With DFT (r2SCAN), we obtain for Hf$_{2}$SiAs$_{3}$ [P-4m2, #115] a magnetic moment of 0.00 μB per atom.
With DFT (r2SCAN), we obtain for AgInS2 [Pna21] a magnetic moment of 0.00 μB per atom.
Calculations on CaAl$_{2}$O$_{4}$-II with DFT (r2SCAN) yield a magnetic moment of 0.00 μB per atom.
With DFT (PBEsol), we obtain for LuCo$_{3}$Be$_{2}$ [P6/mmm, #191] a magnetic moment of 0.33 μB per atom.
Calculations on Pt$_{3}$Se$_{4}$ [R-3m, #166] with optB86b-vdW yield a magnetic moment of 0.00 μB per atom.
Calculations on BaAu$_{2}$GeSe$_{4}$ [I222, #23] with hybrid DFT (HSE06) yield a magnetic moment of 0.00 μB per atom.
Calculations on Sr$_{3}$Ag$_{4}$Sn$_{4}$ [Immm, #71] with DFT (r2SCAN) yield a magnetic moment of 0.00 μB per atom.
With r2SCANh, we obtain for VSbO$_{5}$ [Cc, #9] a magnetic moment of 0.00 μB per atom.
With r2SCAN+rVV10, we obtain for Ag$_{2}$HfTe$_{3}$ [C2/m, #12] a magnetic moment of 0.00 μB per atom.
With DFT (r2SCAN), we obtain for LuMoO$_{4}$ [C2/c, #15] a magnetic moment of 0.00 μB per atom.
With r2SCAN+rVV10, we obtain for CaY$_{2}$S$_{4}$ [Pnma, #62] a magnetic moment of 0.00 μB per atom.
With DFT (r2SCAN), we obtain for ScAlN$_{2}$ [Pmc2$_{1}$, #26] a magnetic moment of 0.00 μB per atom.
With rev-vdW-DF2, we obtain for 1T-HfTe$_{2}$ a magnetic moment of 0.00 μB per atom.
Calculations on α′-NaV$_{2}$O$_{5}$ with r2SCAN+U yield a magnetic moment of 0.00 μB per atom.
With DFT (r2SCAN), we obtain for Ni$_{5}$GaAl$_{2}$ [Cmmm, #65] a magnetic moment of 0.00 μB per atom.
Calculations on HfSnO$_{4}$ [P-42$_{1}$m, #113] with hybrid DFT (HSE06) yield a magnetic moment of 0.00 μB per atom.
Calculations on CaNdMgTaO$_{6}$ [Pc, #7] with hybrid DFT (HSE06) (remark: 4f moments left out) yield a magnetic moment of 0.00 μB per atom.
Calculations on Y5Au2Si2 [Cmce] with DFT (r2SCAN) yield a magnetic moment of 0.00 μB per atom.
Calculations on pyrochlore La2Hf2O7 [Fd-3m] with HSEsol yield a magnetic moment of 0.00 μB per atom.
With r2SCAN+D4, we obtain for Nb$_{2}$Te [P4/nmm, #129] a magnetic moment of 0.00 μB per atom.
Calculations on Hg$_{2}$SnSiAs$_{4}$ [I-4, #82] with hybrid DFT (HSE06) yield a magnetic moment of 0.00 μB per atom.
Calculations on YCu$_{2}$ScTe$_{4}$ [P2/m, #10] with PBE0 yield a magnetic moment of 0.00 μB per atom.
Calculations on CoRu$_{3}$ [P6$_{3}$/mmc, #194] with DFT (r2SCAN) yield a magnetic moment of 0.00 μB per atom.
With DFT (r2SCAN), we obtain for Li$_{3}$BiS$_{3}$ [P-31m, #162] a magnetic moment of 0.00 μB per atom.